With optB86b-vdW, we obtain for orthorhombic HfTi2NbSi4 in Pmmm, orthorhombic (remark: doubtful: it includes the strain energy of another functional's geometry) a ΔEf of -0.5 eV per atom.

Calculations on wurtzite GaSb in P63mc with r2SCAN yield an atomic volume of 29 Å³ per atom.